According to GFN1-xTB (tight binding), NbW3S7Se [Pm] (+2% strain applied along the [100] axis) has a N(E) within ~0.4 eV of EF of 0.329 states/eV per atom, an E_strain of 3.463 meV atom⁻¹ and a σ (uniaxial, tension positive) of 3.054 GPa. At the PBEsol level, a nanosheet of Ga4TeSeS2 (remark: doubtful) shows an E_vac − E_CBM of 3.78 eV. At the PET-OMat-S (machine-learned potential) level, In2GaAl3N6 [Cm] shows a θD from the mean sound velocity of 591.9 K. At the PW91 level, Li8VO6 [R-3] ((0001) in-plane biaxial strain of +2.25%, no out-of-plane cell relaxation) (remark: doubtful) shows a near-EF spin polarization of 98.93 %. At the PBE+D3(BJ) level, platinum disulphide [P-3m1] (-0.8% strain applied along the [1-100] axis) shows a mean lateral strain ε_lat of 0.352 %. At the PBE level, MgMnTe2 [P-4m2] shows a formation energy from the elements of -0.51 eV atom⁻¹. At the r2SCAN level, CaHfPd4P4 [C2/m] shows a formation energy from the elements of -0.78 eV atom⁻¹. According to PBE, Mg6ZnO7 [R-3m] (+0.8% uniaxial strain along [0001]) has a harmonic average of the effective mass of holes over crystal directions of 1.619 m_0, an E_strain of 0.549 meV atom⁻¹ and a σ (uniaxial, tension positive) of 2.475 GPa. At the PET-OMAD-S+D3(BJ) (machine-learned potential) level, Ge2SiN4 [Pm] (+2% strain applied along the [010] axis) shows a volume per atom of 11.7 A^3/atom. At the PET-OMAD-S (machine-learned potential) level, GaAlNP [P3m1] (under biaxial strain of -2% in the (10-10) plane) shows a volume per atom of 15.1 A^3/atom. According to LDA, ZrTaAlC [P3m1] has a formation energy from the elements of -0.66 eV atom⁻¹. At the PBEsol level, LuInAl2O6 [Cm] shows a computed band gap of 3.04 eV. According to PBEsol, In5Sb4Bi [Imm2] (-0.75% biaxial strain in the (001) plane) has a volume per atom of 35.1 A^3/atom. According to HSE06, anatase hafnium(IV) oxide [I41/amd] has a computed band gap of 6.05 eV. In experiments on HfO2 (monoclinic, P21/c), the band gap is 5.7 eV. At the r2SCAN level, a sheet of InGaSe2 (+0.75% biaxial strain in its plane) shows a min. optical phonon freq. at Γ (imag. as negative) of 46.86 cm⁻¹. At the SevenNet-l3i5+D3(BJ) (machine-learned potential) level, Pb3ZrTi2O9 [Pm] (+0.8% biaxial strain in the (010) plane) shows a volume per atom of 13.7 A^3/atom.